Simulation summary

hexagonal boron nitride, Ta_i by r2SCAN+rVV10 with HSE06 band edges (remark: a lower state may be missing; spin-orbit coupling matters here, and is left out; less sure for a partly filled d or f shell; the host's gap may be too narrow) -> (+/0) level relative to the valence band maximum 3.00 eV, (+/0) level's depth below the conduction band minimum 2.51 eV, (0/-) level relative to the valence band maximum 4.55 eV, (0/-) level's depth below the conduction band minimum 0.96 eV
formation of Mo(NH3)* and F* from Mo(NH3)F* on the Mo/N-terminated β-Mo2N(001) slab by r2SCAN+rVV10//rev-vdW-DF2 (remark: this method puts whole depositions too far uphill) -> energy change of the surface reaction, each species adsorbed on its own 0.30 eV
amorphous SiO2 with one OH group to six Si (modelled as Si36O75H6), one Ar atom, at one cell's lowest site, centred 3.38 Å from the nearest atom of the undisturbed glass, closest contact Ar to O 3.40 Å by PBE0-D3(BJ) on r2SCAN+rVV10 geometries (remark: not checked against measurements; the glass is a bond-switching model) -> solution energy (relative to the free gas, negative if bound) -0.27 eV
amorphous In-Ga-Zn oxide (In:Ga:Zn = 3:2:1), O atom (bonded to 1 In, 1 Ga and 1 Zn; 2.40 Å from the defect) at interstitial H (charge +1; as a hydroxyl; nearest metals Ga at 2.4 Å, Zn at 2.5 Å, Ga at 3.1 Å, In at 3.2 Å and Zn at 3.7 Å) by LAK on r2SCAN geometries (remark: such values missed their lab check; a learned potential made the glass) -> ¹⁷O NMR quadrupolar coupling parameter C_Q 2.88 MHz
C40 molybdenum disilicide, P_i, Δμ_i = 0 for all elements, relative to the elemental phases by rev-vdW-DF2 with HSE06 band edges (remark: an unsure finite-size correction; a lower state may be missing; not checked against measurements) -> formation energy with the Fermi level at midgap 6.77 eV, defect charge state q (E_F at midgap) -1 e
solid B3N3H3Br3 (SMILES BrB1NB(Br)NB(Br)N1), molecular solid, space group: Pnma, formula units per primitive cell: 4 by rev-vdW-DF2 -> density ρ 2.689 g/cm3, shortest cell axis length 4.039 Å, middle lattice constant 13.800 Å, maximum lattice parameter, max(a, b, c) 14.058 Å, lowest Γ-point optical phonon wavenumber 13 1/cm
amorphous InGaZnO4, Ga atom (bonded to 4 O; 2.81 Å from the defect) at an O vacancy holding one H (charge -1; as H on metal; the missing O was bonded to 2 Ga and 1 Zn; nearest metals Ga at 1.6 Å, Zn at 1.6 Å, Ga at 1.9 Å, Zn at 3.6 Å and Ga at 3.8 Å) by r2SCAN (remark: such values missed their lab check; a learned potential made the glass; metals trap two of the electrons, and in HSE06 such forms are almost never as stable as charge +1; includes a lasting rearrangement of the glass) -> nuclear quadrupole coupling constant C_Q of ⁷¹Ga -9.5 MHz, EFG asymmetry parameter η 0.63
an isolated pair of neutral Sr and La atoms, lowest electronic state found, spin-unrestricted by scalar-relativistic CCSD(T) (remark: unlike r2SCAN's) -> net number of unpaired electrons at 1.5 Å 3, net number of unpaired electrons at 2.2 Å 1
Al0.67Sc0.33N (wurtzite), La content 16.7% of cation sites, film orientation (0001), -1% biaxial strain, Al24Sc16La8N48 simulation cell, one quasi-random structure by r2SCAN+rVV10 -> volume per cation site 25.85 Å^3, lattice parameter ratio c/a 1.543, average internal cell parameter u, in units of c 0.3947, average in-plane stress (positive = tensile, negative = compressive) -2.0 GPa
hydroxylated hexagonal La2O3(0001), with 10.0 OH per nm², reaction O-H* + O-Hf(NEtMe)3* → (O)2Hf(NEtMe)2* + HNEtMe (later ligand exchange; following O-H* + Hf(NEtMe)4 → O-Hf(NEtMe)3* + HNEtMe; the grafted Hf is bonded to one O and one OH of the surface), 1.20 nm² cell by HSE06-D3(BJ)//r2SCAN+rVV10 (remark: not checked against measurements) -> reaction energy ΔE_r to the isolated products 0.39 eV, reaction energy to separated products at the most favorable site found 0.30 eV, energy change of reaction up to the adsorbed products -0.45 eV, desorption energy of the gaseous product 0.84 eV
monoclinic hafnium oxide in P21/c, #14, In_Hf, charge 0, spin 1/2, about C1 symmetry, nucleus: In with 7 O at 2.09 to 2.49 Å, part of the defect, 2.49 Å from the atom with the most spin by DD-PBE0 on HSE06 geometries (remark: a lower, rearranged state exists) -> ¹¹⁵In nuclear quadrupole coupling constant 166 MHz, N↑ − N↓ in the atom's Voronoi cell 0.001 electrons
rutile-type TiO2 with 2 substitutional Zn on the Ti sublattice and 2 vacancies on the O sublattice per 8-formula-unit cell, lowest-energy arrangement identified, zero stress, space group P1, ideal rutile cell setting with a ≤ b by r2SCAN+rVV10 (remark: this method missed its lab check; the rutile cell is probably only metastable; the cell is polar, so this may be a frozen ferroelectric's response; undoped rutile TiO2 comes out much too soft) -> a-axis soft-mode frequency 107 1/cm, soft phonon frequency for polarization along b 153 1/cm, soft-mode frequency ω_s in the c direction 391 1/cm, relative contribution of the soft mode to the lattice dielectric constant along a 0.10, Δε_soft/ε_ion along b 0.15, relative contribution of the soft mode to the lattice dielectric constant along c 0.20